DFT results

Within r2SCAN ΔSCF, a pair made of Ga-site Si and Ga-site Be (Si(Ga)–Be(Ga)) in gallium arsenide (GaAs) (charge 0, atom: Be with 4 As at 2.28 to 2.34 Å, part of the defect) (remark: such values missed their lab check, which had only other elements; one k-point can split like atoms by about 0.3 eV) is found to have a ΔEB(Be 1s) relative to Be_Ga (q = -1) of 0.30 eV. Within r2SCAN ΔSCF, a pair made of B-site Be and B-site Al (Be(B)–Al(B)) in h-boron nitride (at the measured lattice, charge -1, atom: Be with 3 N at 1.55 to 1.62 Å, part of the defect) (remark: such values missed their lab check, which had only other elements) is found to have a ΔEB(Be 1s) relative to Be_B (q = -1) of 1.04 eV.